DFT results

Within DFT-r2SCAN, Mg$_{7}$N$_{12}$P$_{4}$Re [P1, triclinic] (closely spaced dopants) is found to have a defect pairing energy (negative when pairing is favourable) of -1.799 eV.
AsMg$_{8}$O$_{2}$S$_{5}$ [Cc, monoclinic] (dopant pair: middle) was studied in PBEsol+D3 (remark: doubtful: it includes the strain energy of another functional's geometry), where its defect pairing energy (negative when pairing is favourable) equals -0.135 eV.